First-principles data

Calculations on a single Cu adatom at a close-packed step, with Ge in every second site of its edge, of Cu(100) with r²SCAN+rVV10 (remark: this method missed its lab check on barriers; the added element's arrangement is assumed) yield a hopping barrier on the upper terrace of 0.628 eV, a hopping barrier along the step's foot of 0.394 eV, a barrier for descending the step by a hop, from its upper edge of 0.791 eV, a Ehrlich-Schwoebel barrier by a hop (descent saddle less terrace saddle) of 0.275 eV, a barrier for descending the step by exchange, from its upper edge of 0.306 eV and a Ehrlich-Schwoebel barrier by exchange (descent saddle less terrace saddle) of -0.210 eV.
Calculations on Ru/Rh(100), single adatom at a close-packed step with RPBE (remark: the same calculation in r2SCAN+rVV10 missed its lab check on barriers; functionals disagree on its spin) yield a hopping barrier on the upper terrace of 0.995 eV, a hopping barrier along the step's foot of 0.795 eV, a barrier for descending the step by a hop, from its upper edge of 1.288 eV, a Ehrlich-Schwoebel barrier by a hop (descent saddle less terrace saddle) of 0.434 eV, a barrier for descending the step by exchange, from its upper edge of 0.790 eV and a Ehrlich-Schwoebel barrier by exchange (descent saddle less terrace saddle) of -0.064 eV.